Calculated properties

The (110) surface of HfSnS4 [Imma] (7.7 Å film) was studied in GGA-PBE (remark: doubtful: it includes the strain energy of another functional's geometry), where its specific surface energy equals 0.37 J/m^2.